DFT results

Compound & System & Functional & Remark & Result \\
\hline
ferroelectric o-phase (Pca21) Hf$_{0.5}$Zr$_{0.5}$O$_{2}$ (001) layer between two grounded W (110) contacts & 8 cation planes thick, ordered alloy, bcc W strained to fit the film, abrupt single-domain model, polarization counted from cubic fluorite, with Ti in place of the metal of the electrode's first plane at its top interface, polarized toward the top interface, planes counted from the interface that the polarization points away from & r2SCAN+rVV10 & not checked against measurements & layer-averaged cation Bader charge (cation layer 7) 2.63 e; layer-averaged cation Bader charge (cation layer 8) 1.89 e \\
MFM capacitor at 0 V (ferroelectric: tetragonal P4mm BaTiO$_{3}$ (001), both electrodes: Pt (001)) & N = 17 cation planes, BaO terminating layer, fcc Pt strained to fit the film, abrupt monodomain model, 100% La on the outermost cation sites of the top interface, P pointing away from the top interface, layer index starting at the interface P points away from & r2SCAN+rVV10 & not checked against measurements & layer-averaged cation Bader charge (cation layer 7) 1.56 e; layer-averaged cation Bader charge (cation layer 8) 2.28 e; layer-averaged cation Bader charge (cation layer 9) 1.56 e; layer-averaged cation Bader charge (cation layer 10) 2.29 e; layer-averaged cation Bader charge (cation layer 11) 1.56 e; layer-averaged cation Bader charge (cation layer 12) 2.28 e \\
parallel-plate capacitor of wurtzite-type Al$_{0.86}$Sc$_{0.14}$N(0001) with both Ni(111) plates grounded & 8-cation-layer monodomain film, minority cations ordered in zigzag chains, sharp interfaces, fcc Ni electrodes strained to the film lattice, layer index increasing in the direction of the polarization & r2SCAN+rVV10 & not checked against measurements & layer-averaged cation Bader charge (cation layer 7) 2.32 e; layer-averaged cation Bader charge (cation layer 8) 2.23 e \\
shorted FeCAP made of (001)-oriented Pca21 ZrO$_{2}$ and (111)-oriented, titanium-terminated TiN electrodes & 8 cation planes thick, rock-salt TiN strained to fit the film, abrupt single-domain model, polarization counted from cubic fluorite, with 1/2 O removed for each outermost cation at its top interface, polarized toward the top interface, planes counted from the interface that the polarization points away from & r2SCAN+rVV10 & not checked against measurements & layer-averaged cation Bader charge (cation layer 7) 2.63 e; layer-averaged cation Bader charge (cation layer 8) 1.61 e \\
capacitor stack at 0 V (film: wurtzite Al$_{0.86}$B$_{0.14}$N (0001), both electrodes: Ti (0001)) & 8 cation planes, ordered zigzag-chain alloy, hcp Ti strained to match the film, single-domain, plane count beginning at the interface the polarization points away from & r2SCAN+rVV10 & not checked against measurements; an electrode reconstructed; an interface reacted & layer-averaged cation Bader charge (cation layer 7) 2.25 e; layer-averaged cation Bader charge (cation layer 8) 0.91 e \\
ferroelectric o-phase (Pca21) HfO$_{2}$ (001) layer between two grounded Mo (110) contacts & 8 cation planes thick, bcc Mo strained to fit the film, abrupt single-domain model, polarization counted from cubic fluorite, polarized from bottom to top, with one O moved from the film's outermost layer into the electrode at the top interface, one per 79 Å², neutral cell, planes counted from the interface that the polarization points away from & r2SCAN+rVV10 & not checked against measurements & layer-averaged cation Bader charge (cation layer 7) 2.65 e; layer-averaged cation Bader charge (cation layer 8) 2.19 e \\
MFM capacitor at 0 V (ferroelectric: Pca21 Hf$_{0.5}$Zr$_{0.5}$O$_{2}$ (001), both electrodes: Si-terminated CoSi$_{2}$ (001)) & 8 cation planes thick, ordered alloy, fluorite-type CoSi2 strained to fit the film, abrupt single-domain model, polarization counted from cubic fluorite, with 1/2 O removed for each outermost cation at its top interface, polarized away from the top interface, planes counted from the interface that the polarization points away from & r2SCAN+rVV10 & not checked against measurements; the electrode is strained by up to 5.1% & layer-averaged cation Bader charge (cation layer 7) 2.66 e; layer-averaged cation Bader charge (cation layer 8) 2.31 e \\
parallel-plate capacitor of wurtzite-type AlN(0001) with both W(110) plates grounded & 8 cation planes thick, bcc W strained to fit the film, abrupt single-domain model, polarized from bottom to top, with one N vacancy in the outermost layer at the top interface, one per 42 Å², neutral cell, planes counted from the interface that the polarization points away from & r2SCAN+rVV10 & not checked against measurements & layer-averaged cation Bader charge (cation layer 7) 2.26 e; layer-averaged cation Bader charge (cation layer 8) 1.92 e \\
parallel-plate capacitor of wurtzite-type Al$_{0.67}$Sc$_{0.33}$N(0001) with both Mo(110) plates grounded & 8 cation planes thick, ordered alloy with zigzag chains of the rarer cation, bcc Mo strained to fit the film, abrupt single-domain model, with 1/3 N added for each outermost cation at its top interface, polarized away from the top interface, planes counted from the interface that the polarization points away from & r2SCAN+rVV10 & not checked against measurements; an electrode reconstructed & layer-averaged cation Bader charge (cation layer 7) 2.22 e; layer-averaged cation Bader charge (cation layer 8) 2.04 e \\
a shorted capacitor of wurtzite Al0.86B0.14N (0001) between Si-ended NiSi2(111) electrodes & 8 cation planes thick, ordered alloy with zigzag chains of the rarer cation, fluorite-type NiSi2 strained to fit the film, abrupt single-domain model, planes counted from the interface that the polarization points away from & r2SCAN+rVV10 & not checked against measurements; the electrode is strained by up to 5.8%; an electrode reconstructed & layer-averaged cation Bader charge (cation layer 7) 2.36 e; layer-averaged cation Bader charge (cation layer 8) 2.25 e \\
shorted FeCAP made of (001)-oriented Pca21 Hf$_{0.5}$Zr$_{0.5}$O$_{2}$ and (100)-oriented, oxygen-terminated RuO$_{2}$ electrodes & 8 cation planes thick, ordered alloy, rutile RuO2 strained to fit the film, abrupt single-domain model, polarization counted from cubic fluorite, with 1/2 N added for each outermost cation at its top interface, polarized away from the top interface, planes counted from the interface that the polarization points away from & r2SCAN+rVV10 & not checked against measurements & layer-averaged cation Bader charge (cation layer 7) 2.66 e; layer-averaged cation Bader charge (cation layer 8) 2.62 e \\
a shorted capacitor of wurtzite Al0.67Sc0.33N (0001) between Ti-ended TiN(111) electrodes & 8 cation planes thick, ordered alloy with zigzag chains of the rarer cation, rock-salt TiN strained to fit the film, abrupt single-domain model, polarized from bottom to top, with one added N atom in the layer of cation plane 4 from the bottom, one per 55 Å², neutral cell, planes counted from the interface that the polarization points away from & r2SCAN+rVV10 & not checked against measurements; the electrode is strained by up to 5.6% & layer-averaged cation Bader charge (cation layer 7) 2.23 e; layer-averaged cation Bader charge (cation layer 8) 1.78 e \\
a shorted capacitor of polar (Pca21) Hf0.5Zr0.5O2 (001) between Ti-ended TiN(111) electrodes & 8 cation planes thick, ordered alloy, rock-salt TiN strained to fit the film, abrupt single-domain model, polarization counted from cubic fluorite, polarized from bottom to top, with one added O atom in the top electrode, one per 79 Å², neutral cell, planes counted from the interface that the polarization points away from & r2SCAN+rVV10 & not checked against measurements; an electrode reconstructed; the defect may be spread over several sites; the film became distorted at an interface & layer-averaged cation Bader charge (cation layer 7) 2.54 e; layer-averaged cation Bader charge (cation layer 8) 2.08 e \\